Computed values

Crystal  Symmetry  System  Functional  Remark  Result
Ta2S3  -  (110)-oriented slab, ~11 Å thick  DFT-PBEsol  -  lattice constant a 6.978 Å; lattice constant b 8.737 Å; mean distance to the nearest neighbour 2.375 Å; height between the outermost atoms 10.59 Å
In4Al3As2Sb5  Cm, No. 8  -  DFT (r2SCAN)  -  lattice constant a 7.664 Å; lattice constant b 4.425 Å; lattice constant c 25.51 Å
Ca3Ga2Ge4  C2/m  Al substituting for Ge (next to 1 Ga and 2 Ge), 1 in 12  DFT (r2SCAN)  -  lattice constant a 11.91 Å; lattice constant b 4.082 Å; lattice constant c 8.743 Å; mean distance from the doped site to its 3 nearest neighbours 2.536 Å; change in volume per atom 0.367 %
MgCdZn4O6  -  (100) film, about 13 Å thick ({001} on the underlying tetragonal axes)  DFT-PBEsol  -  lattice constant a 3.069 Å; lattice constant b 6.186 Å; mean distance to the nearest neighbour 2.124 Å; height between the outermost atoms 11.10 Å
scheelite-type SrMoO4  I41/a  Cr substituting for Mo, 1 in 4  hybrid DFT (HSE06)  -  lattice constant a 5.375 Å; lattice constant c 12.13 Å; mean distance from the doped site to its 4 nearest neighbours 1.633 Å; change in volume per atom -1.079 %
β-copper(II) orthovanadate  -  point defect Ta_V, substitution level 1/4  DFT (r2SCAN)  not the ground state  lattice constant a 6.257 Å; lattice constant b 8.024 Å; lattice constant c 6.500 Å; mean distance from the doped site to its 4 nearest neighbours 1.858 Å; change in volume per atom 2.694 %
TaAl6  I4/mmm, No. 139  -  DFT (r2SCAN)  -  lattice constant a 2.813 Å; lattice constant c 28.58 Å; density 5.035 g/cm³; mean distance to the nearest neighbour 2.813 Å; shortest distance between two atoms 2.813 Å
Sn2GeSeTe2  P3m1, No. 156  -  DFT (r2SCAN)  -  lattice constant a 4.298 Å; lattice constant c 22.28 Å
Hf5Co2Sb  Fmmm  -  DFT (r2SCAN)  -  lattice constant a 9.900 Å; lattice constant b 9.900 Å; lattice constant c 12.66 Å
MnNi6Sb  P-6m2, No. 187  -  DFT-PBEsol  not the ground state  lattice constant a 5.102 Å; lattice constant c 4.131 Å
In2GaPAs2  P3m1, No. 156  point defect Al_In (site 3 of 4), substitution level 1/12  DFT (r2SCAN)  -  lattice constant a 4.146 Å; lattice constant c 20.40 Å; mean distance from the doped site to its 4 nearest neighbours 2.407 Å; change in volume per atom -1.309 %
HfTi2GeO8  Pm, No. 6  -  DFT (r2SCAN)  -  lattice constant a 5.993 Å; lattice constant b 3.782 Å; lattice constant c 9.031 Å